| Compound | Space group | System | Theory | Result |
|---|---|---|---|---|
| Pt-In-Bi compound Pt5InBi | P4/mmm | - | optB88-vdW | density of states N(E) averaged over approximately E_F ± 0.4 eV 0.404 states/eV per atom |
| D022 tantalum trialuminide | - | Ir_{Ta}, sublattice concentration 1/9 | DFT-r2SCAN | density of states N(E) averaged over approximately E_F ± 0.4 eV 0.205 states/eV per atom |
| lithium barium ruthenium oxide (LiBa3Ru2O9) | P-3m1 | - | DFT (LDA) | density of states N(E) averaged over approximately E_F ± 0.4 eV 0.623 states/eV per atom |
| La-Zn compound La13Zn2 | P-1 | Ga_{Zn}, sublattice concentration 1/4 | HSE12 | density of states N(E) averaged over approximately E_F ± 0.4 eV 1.002 states/eV per atom |
| zirconium telluride (Zr7Te) | Fm-3m | V_{Te}^{×}, 32-atom supercell | DFT-HSE06 | density of states N(E) averaged over approximately E_F ± 0.4 eV 1.019 states/eV per atom |
| Cs-K-Mg-Pb compound CsK3Mg2Pb2 | Pm | Na_{Mg}, sublattice concentration 1/8 | DFT-PBEsol | density of states N(E) averaged over approximately E_F ± 0.4 eV 0.545 states/eV per atom |
| purple plague (AuAl2) | - | Pt_{Al}, sublattice concentration 1/16 | SCAN | density of states N(E) averaged over approximately E_F ± 0.4 eV 0.334 states/eV per atom |
| Sr6Ga5N | R-3c | Fe substituting for Ga (3-fold site), 1 in 10 | DFT-PBEsol | density of states N(E) averaged over approximately E_F ± 0.4 eV 0.556 states/eV per atom; DOS spin polarization near E_F -28.50 %; total spin moment m_s of the cell 2.191 Bohr magnetons; highest spin magnetic moment among all atomic sites 2.654 Bohr magnetons |
| Ti5Nb2C6N | P1 | - | DFT-PBEsol | density of states N(E) averaged over approximately E_F ± 0.4 eV 0.285 states/eV per atom |
| ordered Sn0.5Ge3.5C | I-4m2 | C_{Ge}^{×} (site 4 of 4), 50-atom supercell | DFT (LDA) | density of states N(E) averaged over approximately E_F ± 0.4 eV 0.234 states/eV per atom |
| Mg-Mn-Sn compound MgMnSn4 | Fmmm | Cu_{Mn}, sublattice concentration 1/4 | DFT-PBEsol | density of states N(E) averaged over approximately E_F ± 0.4 eV 0.463 states/eV per atom; DOS spin polarization near E_F -6.94 %; total spin moment m_s of the cell 0.337 Bohr magnetons; highest spin magnetic moment among all atomic sites 1.701 Bohr magnetons |
| Pt2Co2SiGe | P4mm | - | HSE03 | density of states N(E) averaged over approximately E_F ± 0.4 eV 0.218 states/eV per atom; DOS spin polarization near E_F -40.65 %; highest spin magnetic moment among all atomic sites 1.401 Bohr magnetons |
| Sr-Au-Ga compound Sr2Au3Ga | Pmm2 | - | DFT-r2SCAN | density of states N(E) averaged over approximately E_F ± 0.4 eV 0.494 states/eV per atom |
| Sc-Rh-Ga compound Sc2RhGa8 | Cmmm | Ta_{Sc}, sublattice concentration 1/6 | r²SCAN+SOC | density of states N(E) averaged over approximately E_F ± 0.4 eV 0.310 states/eV per atom |
| Ru-Co-Pt-Al compound Ru2Co2PtAl5 | P4mm | V_{Al}^{×} (site 2 of 5), 40-atom supercell | DFT-r2SCAN | density of states N(E) averaged over approximately E_F ± 0.4 eV 0.522 states/eV per atom; DOS spin polarization near E_F -5.28 %; highest spin magnetic moment among all atomic sites 0.533 Bohr magnetons |
| La2Y2SnGeO | Cmcm | - | DFT-PBEsol | density of states N(E) averaged over approximately E_F ± 0.4 eV 0.778 states/eV per atom; mixing energy relative to La2Y2Sn2O and La2Y2Ge2O in the I4/mmm structure 11.72 meV atom⁻¹ |